* rhombohedral Sc3Bi2N2 [No. 166]: r2SCAN meta-GGA density 7.27 g/cm³, energy above competing phases 90 meV/atom, cohesive energy 5.15 eV/atom, states at Fermi level 0.20 per eV per atom
* trigonal SiC [No. 164]: r2SCAN meta-GGA density 3.15 g/cm³, energy above competing phases 134 meV/atom, cohesive energy 6.31 eV/atom [experiment: SiC (phase not stated): density 3.21 g/cm³ (300 K), cohesive energy 6.34 eV per atom (bulk 3D crystal)]
* Mg2GeS4 [Pnma]: r2SCAN meta-GGA density 2.87 g/cm³, energy above competing phases -38 meV/atom, cohesive energy 3.90 eV/atom
* trigonal MgAl2O4 [No. 156]: r2SCAN meta-GGA density 3.57 g/cm³, energy above competing phases 24 meV/atom, cohesive energy 6.12 eV/atom [experiment: MgAl2O4 (Fd-3m): cohesive energy 6.101 eV per atom; MgAl2O4 (spinel): density 3.6 g/cm³ (polycrystal, true density of electrofused product, pores excluded)]
* tetragonal Cu2ZrO4 [No. 88]: r²SCAN+U density 6.57 g/cm³, energy above competing phases 34 meV/atom
* rhombohedral Ti7CdC6H2 [No. 166]: DFT-LDA density 5.47 g/cm³, energy above competing phases 59 meV/atom, states at Fermi level 0.22 per eV per atom
* CsRbSn2I4Br2 [P21]: r²SCAN+rVV10 density 4.43 g/cm³, energy above competing phases 20 meV/atom
* hexagonal CaNiGa [No. 194]: r2SCAN meta-GGA density 4.66 g/cm³, cohesive energy 3.56 eV/atom, states at Fermi level 0.657 per eV per atom
* monoclinic Ho16Ga31Sb [No. 8]: HSE06 hybrid DFT density 8.18 g/cm³, energy above competing phases 25 meV/atom
* Fe3As [P63/mmc]: r2SCAN meta-GGA density 7.98 g/cm³, energy above competing phases 42 meV/atom, cohesive energy 4.23 eV/atom, states at Fermi level 0.53 per eV per atom
* tetragonal CuHg2BS4 [No. 82]: r2SCAN meta-GGA density 6.53 g/cm³, energy above competing phases 35 meV/atom, cohesive energy 3.15 eV/atom
* orthorhombic FeB4 [No. 58]: r2SCAN meta-GGA density 4.63 g/cm³, cohesive energy 5.98 eV/atom, states at Fermi level 0.287 per eV per atom
* K2Hf3Pd9As3P4 [P-6]: r²SCAN+rVV10 density 8.98 g/cm³, energy above competing phases 27 meV/atom, cohesive energy 4.82 eV/atom, states at Fermi level 0.41 per eV per atom
* orthorhombic Li4V2O7 [No. 19]: r2SCAN meta-GGA density 2.52 g/cm³, energy above competing phases 53 meV/atom, cohesive energy 5.23 eV/atom
* tetragonal YNi2Si2 [No. 139]: r2SCAN meta-GGA density 5.89 g/cm³, energy above competing phases -60 meV/atom, cohesive energy 5.43 eV/atom, states at Fermi level 0.60 per eV per atom
* tetragonal YTiSi [No. 129]: r2SCAN meta-GGA density 4.41 g/cm³, energy above competing phases -34 meV/atom, cohesive energy 5.23 eV/atom, states at Fermi level 0.40 per eV per atom